Computed values

Calculations on a (11-20) slab of Cu3NiCo in #160 (d_slab = 7.4 Å) with AM05 (remark: doubtful: it includes the strain energy of another functional's geometry) yield a surface energy per unit area of 2.59 J/m².
Calculations on a neutral yttrium-site vacancy in PtRhY in #74 (36-atom supercell, referenced to the pure elements) with r2SCAN yield a formation energy of 2.03 eV.
Calculations on boron on the carbon site in Si4CGe3 in #121 (1 out of 8) with LDA (remark: doubtful: it includes the strain energy of another functional's geometry) yield a ΔE_sub of -0.12 eV.
Calculations on a neutral In vacancy (site 3 of 3) in Au4In7Bi in P-43m (24-atom cell) with r2SCAN yield an average nearest-neighbor outward relaxation at the defect site of 0.028 Å and a max. displacement of host atoms of 0.126 Å.
Calculations on neutral antisite copper on the nickel sublattice in CuNi2Ti in #123 (simulation box of 32 atoms) with PBEsol yield a density of electronic states g(E) within roughly 0.4 eV on either side of the Fermi level of 0.572 states/eV per atom.
With PBEsol, we obtain for a neutral indium-site vacancy in TlSe-type GaInSe2 in #140 (32-atom supercell, referenced to the pure elements) (remark: doubtful: a reported test of magnetic order or of stability may not show what is said of it) a formation energy of 0.88 eV.
With PBEsol, we obtain for Na3BaCa2Sb2Bi in #38 (remark: doubtful) a CBM effective mass of 0.43 m_0.
Calculations on WCuAl in P3112 with LDA yield a calculated band gap of 0.00 eV.
Calculations on NiCo2Fe2 in #160 with HSE12s yield a calculated band gap of 0.00 eV.
Calculations on a (10-11) slab of In4NiPt2 in #166 (d_slab = 7.2 Å) with PBEsol yield a density of electronic states g(E) within roughly 0.2 eV on either side of the Fermi level of 0.556 states/eV per atom.
Calculations on neutral antisite gallium on the tin sublattice in SnGaCu2La in #129 (simulation box of 30 atoms) with HSE06 yield a density of electronic states g(E) within roughly 0.4 eV on either side of the Fermi level of 0.374 states/eV per atom.
Calculations on a neutral germanium-site vacancy (next to 2 S and 4 Te) in Sn3Ge3STe5 in #1 (24-atom supercell, referenced to the pure elements) with LDA (remark: doubtful: it includes the strain energy of another functional's geometry) yield a formation energy of 0.65 eV.
With HSE06, we obtain for the (110) surface of CsInBr3 in Fm-3m (16.1 Å film) a calculated band gap of 1.86 eV.
Calculations on gallium on the magnesium site in HgMgSe2 in #33 (1 out of 8) with HSE06 yield a calculated largest eigenvalue gap in the neighborhood of the Fermi level of 1.449 eV and a calculated highest occupied to lowest unoccupied eigenvalue gap of 0.000 eV.
Calculations on ZrI2Cl in Amm2 with LDA (remark: doubtful: it includes the strain energy of another functional's geometry) yield a formation energy per atom of -1.53 eV per atom.
With r²SCAN+SOC, we obtain for a (010) slab of alpha-OsP4 (d_slab = 9.3 Å) an EA of 5.09 eV.
Calculations on Zn substituting for Li in KLiSO4 in P31c (1 in 6) with r²SCAN+D4 yield a total spin moment ms of the cell of 1 μ_B and a highest spin magnetic moment among all atomic sites of 0.176 μ_B.
When bulk CaO (NaCl type, Fm-3m) is measured, the smallest direct gap is 6.88 eV (single crystal, 2 K, direct gap at X point). With HISS, we obtain for a (10-10) slab of CaO in #194 (d_slab = 10.3 Å) a calculated smallest valence-to-conduction band gap at the same k-point of 4.360 eV.
With PBEsol, we obtain for SnIn3Ni2 in #224 a formation energy per atom of -0.19 eV per atom.
With PBEsol, we obtain for a neutral copper-site vacancy in Cu2USr2S5 in #12 (simulation box of 30 atoms) an average nearest-neighbor outward relaxation at the defect site of 0.034 Å and a max. displacement of host atoms of 0.133 Å.
With r2SCAN, we obtain for Ca substituting for Mg in MgSc2In in Fm-3m (1 in 8) a ΔE_sub of 1.01 eV.
With TASK, we obtain for TiBr2 in C2/m a calculated band gap of 0.25 eV.
With PBEsol+DMFT, we obtain for the (10-10) surface of Zr6VGa2 in P-62m (6.5 Å film) a maximum long-time d-shell magnetic moment in the paramagnetic phase of 0.181 μ_B, a max. d-shell μ_inst of 1.873 μ_B and a quasiparticle mass enhancement factor m*/mb of 1.022.
Calculations on the (11-20) surface of YCuP in P-6m2 (9.7 Å film) with HISS yield an E_vac − EF of 3.60 eV.